Computed values

crystal & space group & system & functional & remark & result \\
\hline
Sc3MgRu2 & P4/mmm & averaged over orientations, single crystal with fully diffuse surfaces & RPBE + a Boltzmann size-effect model & not checked against measurements; its bulk resistivity comes from a calculation that missed its lab check & square-wire resistivity at 295 K (5 nm wide) 39.7 μΩ cm; square-wire resistivity at 295 K (10 nm wide) 25.9 μΩ cm; square-wire resistivity at 295 K (20 nm wide) 19.1 μΩ cm; square-wire resistivity at 295 K (50 nm wide) 15.1 μΩ cm \\
fluorinated β-Ga2O3(010) with 11.6 F/nm² & - & reaction Ga(acac)2* + F* → Ga vacancy + GaF(acac)2(g) at a top Ga atom (originally bonded to 3 F and 2 O), 1.37 nm² cell & r2SCAN+rVV10 & not checked against measurements; a state may be metastable; the surface is metastable, as it has a lower form & desorption energy of the etch product 5.15 eV \\
amorphous Si3N4 with 4.3 NH2 and 4.3 NH per 100 Å² of surface & - & reaction CoCp(CO)2 → Co(C5H5)(CO)* + CO (CoCp(CO)2 = dicarbonyl(cyclopentadienyl)cobalt), 1.16 nm² cell & r2SCAN+rVV10 & its edge-sharing tetrahedra may be unusually reactive; one patch of a glass that a learned potential made; the slab has a lower form & length of the new Co-N bond in the product 1.98 Å \\
amorphous In-Ga-Zn oxide (In:Ga:Zn = 1:4:1) & - & Ga atom (bonded to 4 O; to 5 O without the defect; 3.82 Å from the defect) at an O vacancy (charge +2; the missing O was bonded to 3 Ga; nearest metals Ga at 1.8 Å, Ga at 2.1 Å, Ga at 2.3 Å, In at 2.8 Å and Ga at 3.3 Å) & r2SCAN & not checked against measurements; a learned potential made the glass; includes a lasting rearrangement of the glass; without the cell's charged background, about 0.2 eV higher per unit of positive charge; with the core hole its sign may differ & initial-state Ga 1s binding-energy shift (relative to its element's mean in the defect-free film) 0.38 eV; initial-state Ga 1s binding-energy shift (relative to the same atom without the defect) 0.19 eV \\
amorphous oxide with a metal composition of In:Ga:Zn = 2:2:1 & - & O atom (bonded to 1 In and 2 Ga at 1.80 to 2.10 Å), defect-free, quenched sample 3 & r2SCAN with semicore states & such values missed their lab check; a learned potential made the glass & quadrupole coupling C_Q of ¹⁷O 4.89 MHz \\
AlN in the flat-layer P6_3/mmc-type hexagonal structure (planarity imposed), 12.5% of cation sites occupied by Sc & - & stress-free, one quasi-random Al42Sc6N48 cell & HSE06 on r2SCAN+rVV10 geometries & not checked against measurements & highest filled level relative to the wurtzite phase's (aligned at the anions) 1.27 eV; lowest empty level relative to the wurtzite phase's (aligned at the anions) -0.28 eV \\
regular Si-O bond near the interface of HfO2/SiO2 on Si0.75Ge0.25(001) strained to Si & - & 0.5 Å into the amorphous SiO2 from interface 1, the upper (001) face of Si0.75Ge0.25 against SiO2, total charge 0, reaction: Si-O + H2O → Si-OH + H-O & r2SCAN + harmonic transition-state theory & one path at one site in one model; the end differs between HSE06 and r2SCAN; only H's modes are counted; no tunnelling; not checked against measurements & kinetic isotope effect on the reverse rate, hydrogen over deuterium (at 125 °C) 3.6; kinetic isotope effect on the reverse rate, hydrogen over deuterium (at 400 °C) 2.4 \\
the aqueous equilibrium [Zn(H2O)6]²⁺ + C3H3N2⁻ ⇌ [Zn(C3H4N2)(OH)(H2O)3]⁺ + 2 H2O & - & ligand, in any protonation state: pyrazole & ωB97M-V/C-PCM//B3LYP-D4 with no outer waters & the same calculation in ωB97M-V/SMD missed its lab check & log10 of the binding constant at 25 °C 14.6 \\
c-boron nitride & - & As interstitial (As_i), charge +3, no free-carrier scattering, 1e20 defects/cm³ & PBEsol (partly with r2SCAN force constants) + T-matrix and Boltzmann transport & the same calculation in r2SCAN missed its lab check on dopants that give free carriers; the defect's scattering is probably a little low & lattice thermal conductivity at 300 K (with only the defect's force-constant change, as if it had no mass) 306 W/(m K) \\
Σ21 (111) twist grain boundary in fcc Ir & - & - & r2SCAN & - & radius of the largest interstitial hole, to the nearest nucleus 1.93 Å \\
AlN & P63mc & inversion domain boundary of the type IDB* on (10-10), under 2% compressive biaxial strain in the plane, repeated every 30 Å & r2SCAN & not checked against measurements & theoretical band gap without the fault 5.055 eV \\
m-phase HfO2 (P21/c) containing aluminum at 3.12% and vanadium at 3.12% of all cations & - & stress-free, one quasi-random Hf30AlVO64 cell & r2SCAN & - & mean static permittivity (at fixed strain) 18.9; lowest principal static permittivity (at fixed strain) 15.4; middle principal static permittivity (at fixed strain) 19.7; highest principal static permittivity (at fixed strain) 21.7 \\